Simulation summary

r2SCAN+rVV10 predicts that an antipolar o-HfO₂ (100) film (Pbca, freestanding, 6 cation layers thick) (2 oxygen per 26 Å² of each face exchanged for 2 fluorine apiece, indices for lattice parameters 10.0, 5.2 and 5.0 Å) (remark: not checked against measurements) has an effective coordination number in cation layer 1 (counted from the surface, mean of both faces) of 6.7, an effective coordination number in cation layer 2 (counted from the surface, mean of both faces) of 6.6 and an effective coordination number in cation layer 3 (counted from the surface, mean of both faces) of 6.8.
r2SCAN+rVV10 gives a substrate-free film of 10 cation layers cut parallel to (112̄0) from a wurtzite-type ZnO crystal (P63mc) (HF uptake: 3 per 29 Å² per face) (remark: not checked against measurements) an effective coordination number in cation layer 1 (counted from the surface, mean of both faces) of 4.7, an effective coordination number in cation layer 2 (counted from the surface, mean of both faces) of 4.0, an effective coordination number in cation layer 3 (counted from the surface, mean of both faces) of 4.0, an effective coordination number in cation layer 4 (counted from the surface, mean of both faces) of 4.0 and an effective coordination number in cation layer 5 (counted from the surface, mean of both faces) of 4.0.
r2SCAN+rVV10 gives an unsupported (001) nanosheet comprising 6 cationic layers of m-Hf₀.₅Zr₀.₅O₂ (P21/c) (alternating Hf and Zr planes, 2 HF adsorbed per 27 Å² cell on each surface) (remark: not checked against measurements; sensitive to the arrangement of H) an effective coordination number in cation layer 1 (counted from the face with the higher vacuum level) of 6.7, an effective coordination number in cation layer 2 (counted from the face with the higher vacuum level) of 6.8, an effective coordination number in cation layer 3 (counted from the face with the higher vacuum level) of 6.7, an effective coordination number in cation layer 4 (counted from the face with the higher vacuum level) of 6.7, an effective coordination number in cation layer 5 (counted from the face with the higher vacuum level) of 6.7 and an effective coordination number in cation layer 6 (counted from the face with the higher vacuum level) of 6.7.
r2SCAN+rVV10 predicts that a (001) slab in vacuum with 6 cation layers cleaved from bulk θ-Al₂O₃ (space group C2/m) (indexed on a 11.8 × 2.9 × 5.6 Å cell, 2×1 cell, with 1 × (3 O replaced by 2 N) on each face per 34 Å² cell) (remark: not checked against measurements) has an effective coordination number in cation layer 1 (counted from the surface, mean of both faces) of 3.8, an effective coordination number in cation layer 2 (counted from the surface, mean of both faces) of 4.6 and an effective coordination number in cation layer 3 (counted from the surface, mean of both faces) of 4.9.
r2SCAN+rVV10 gives a free-standing (011) slab of polar orthorhombic (Pca21) ZrO₂ with 8 cation layers (polar axis [001], H₂O-covered surfaces (4 H₂O/38 Å² each)) (remark: not checked against measurements) an effective coordination number in cation layer 1 (counted from the polarization's positive face) of 6.5, an effective coordination number in cation layer 2 (counted from the polarization's positive face) of 6.8, an effective coordination number in cation layer 3 (counted from the polarization's positive face) of 6.5, an effective coordination number in cation layer 4 (counted from the polarization's positive face) of 6.4, an effective coordination number in cation layer 5 (counted from the polarization's positive face) of 6.4 and an effective coordination number in cation layer 6 (counted from the polarization's positive face) of 6.5.
r2SCAN+rVV10 predicts that an isolated slab of 6 cation layers cleaved from bulk rutile SnO₂ (P42/mnm) along the (101) plane (uncapped, lattice free to relax in plane, pre-relaxation areas) (remark: not checked against measurements) has an effective coordination number in cation layer 1 (counted from the surface, mean of both faces) of 4.8, an effective coordination number in cation layer 2 (counted from the surface, mean of both faces) of 6.0 and an effective coordination number in cation layer 3 (counted from the surface, mean of both faces) of 6.0.
r2SCAN+rVV10 predicts that a substrate-free film of 11 cation layers cut parallel to (112̄0) from a wurtzite-type GaN crystal (P63mc) (no adsorbates) (remark: not checked against measurements) has an effective coordination number in cation layer 1 (counted from the surface, mean of both faces) of 3.0, an effective coordination number in cation layer 2 (counted from the surface, mean of both faces) of 4.0, an effective coordination number in cation layer 3 (counted from the surface, mean of both faces) of 4.0, an effective coordination number in cation layer 4 (counted from the surface, mean of both faces) of 4.0, an effective coordination number in cation layer 5 (counted from the surface, mean of both faces) of 4.0 and an effective coordination number in cation layer 6 (counted from the surface, mean of both faces) of 4.0.
r2SCAN+rVV10 predicts that a self-standing TiO₂(111) film of 2 cationic layers derived from the bulk brookite structure (Miller indices referred to a 9.2 × 5.4 × 5.1 Å cell, clean surface) (remark: not checked against measurements) has an effective coordination number in cation layer 1 (counted from the face with the higher vacuum level) of 4.9 and an effective coordination number in cation layer 2 (counted from the face with the higher vacuum level) of 4.6.
r2SCAN+rVV10 predicts that a free-standing (110) film of 4 cation layers cut from rutile (P42/mnm) GeO2 (at +2% biaxial strain, bare) (remark: not checked against measurements) has an effective coordination number in cation layer 1 (counted from the surface, mean of both faces) of 5.2 and an effective coordination number in cation layer 2 (counted from the surface, mean of both faces) of 5.9.